Computed values

## Pt3Ni5Si4 (P3m1)
PET-OMat-S (machine-learned potential) results
softest optical mode frequency at q = 0 (negative if unstable): 47.92 cm^-1

## ordered Li3OCl0.5Br0.5 (P4/mmm)
DFT-LDA results
softest optical mode frequency at q = 0 (negative if unstable): 117.4 cm^-1
⟨ε∞⟩: 3.528
polarization-averaged long-wavelength refractive index: 1.878
signed birefringence (nε − nω): -0.004

## ordered In0.75Ga0.25P0.5As0.5 (Pmm2)
r²SCAN results
softest optical mode frequency at q = 0 (negative if unstable): 55.34 cm^-1

## O4 Zn3 (Fd-3m)
PET-OMat-S (machine-learned potential) results
softest optical mode frequency at q = 0 (negative if unstable): 114.4 cm^-1

## chalcopyrite magnesium silicon nitride, under biaxial strain of +2.25% in the (001) plane
GGA-PBE results
softest optical mode frequency at q = 0 (negative if unstable): 264.7 cm^-1
⟨ε∞⟩: 4.501

## hcp Ru (P63/mmc)
PW91 results
softest optical mode frequency at q = 0 (negative if unstable): 189.4 cm^-1

## N2 S1 Th2 (I4/mmm)
r²SCAN results
softest optical mode frequency at q = 0 (negative if unstable): 40.75 cm^-1
⟨ε∞⟩: 7.362
polarization-averaged long-wavelength refractive index: 2.713

## antiperovskite Ca3PbO
AM05 results
remark: doubtful
softest optical mode frequency at q = 0 (negative if unstable): 98.49 cm^-1

## F4 Lu1 Rb1 (R-3m)
PET-MAD-S 1.6 (machine-learned potential) results
softest optical mode frequency at q = 0 (negative if unstable): 65.01 cm^-1

## ordered ZnSn0.5Ge0.5O3 (R3)
MACE-MPA-0 (machine-learned potential) results
softest optical mode frequency at q = 0 (negative if unstable): 103.6 cm^-1

## B2 N1 P1 (P-6m2)
optB88-vdW results
softest optical mode frequency at q = 0 (negative if unstable): -267.6 cm^-1

## trigonal Te (P3121), +1.5% biaxial strain in the (0001) plane, other dimensions held
PBE+D3(BJ) results
softest optical mode frequency at q = 0 (negative if unstable): 82.28 cm^-1